Computed values

rVV10 run on Th2S2SeH2 [R-3m] finished: GH = 26.83 GPa, Young's modulus E in the Hill approximation = 68.25 GPa, elastic constant C11 = 154.3 GPa, elastic constant C12 = 48.00 GPa, elastic constant C13 = 19.83 GPa